- La3Ag3In in P-1, neutral point defect B_i, 28-site supercell: r2SCAN+D3(BJ)-ATM density of states within about 0.4 eV of the Fermi energy 0.897 states/eV per atom
- RuCu3S4 in I-42m, neutral point defect S_Ru, 32-site supercell: DFT (LDA) density of states within about 0.4 eV of the Fermi energy 0.470 states/eV per atom
- FrGaSSe in P-1, (100)-oriented surface, 11.1 Å thick: hybrid DFT (HSE06) calculated lowest direct band-gap energy E_dir 3.352 eV
- TaPt9Cu2 in P4/mmm, neutral Cu vacancy, 24-atom cell, from the pure elements: SOGGA (remark: doubtful: it includes the strain energy of another functional's geometry) formation energy 1.51 eV
- Hf2ZrSe6 in C2/m: r2SCAN+D3(BJ) average layer spacing d_avg 6.189 Å
- PtAg2 in P-3m1: EAM (force field) volume 15.8 Å³/atom
- KTlSe2 in I4/mcm: r2SCAN+D3(BJ)-ATM calculated VBM–CBM gap 1.34 eV
- W in Pm-3n, In substituting for W (12-fold site), 1 in 32: DFT (r2SCAN) unit-cell edge length a 5.062 Å, doped-site bond distance d_avg, averaged over the 12 nearest neighbours 2.869 Å, relative change in volume per atom 0.481 %
- TiPo in P63/mmc: DFT-PBEsol density of states within about 0.4 eV of the Fermi energy 0.858 states/eV per atom
- ikunolite (Bi4S3), point defect P_S (6-fold site), substituted fraction x = 1/12: OFR2 density of states within about 0.4 eV of the Fermi energy 0.166 states/eV per atom
- LiAg3Lu4Te8 in P-3m1: DFT-PBEsol formation energy -0.92 eV per atom
- Ta6NbCo6 in R-3m: DFT-PBEsol density of states within about 0.4 eV of the Fermi energy 1.041 states/eV per atom, Voigt–Reuss–Hill shear modulus 114.2 GPa, Young's modulus (Voigt–Reuss–Hill average) 296.8 GPa, second-order elastic constant C11 431.5 GPa, second-order elastic constant C12 143.0 GPa, second-order elastic constant C13 162.6 GPa